First-principles data

reaction TiBr4(g) + 8 SiH2I2(g) → TiSi2(s) + 4 SiI4(g) + 2 SiBr2(g) + 8 H2(g), per TiBr4 consumed by ωB97M(2) with measured sublimation enthalpies and rev-vdW-DF2's formation energy of the solid (remark: the same calculation in ωB97M-V missed its lab check) => change in enthalpy on reaction, ΔH, at 298 K 2.32 eV
reaction WH2Cp2(g) + 4/17 (CH3)3CNH2(g) → W(s) + 62/17 CH3CCH(g) + 2/17 N2(g) by CCSD(T) with measured sublimation enthalpies => change in enthalpy on reaction, ΔH, at 298 K 4.54 eV